Computed values

According to BLYP, MgCa2N6C6O6 [R-3] has a calculated band gap of 4.33 eV.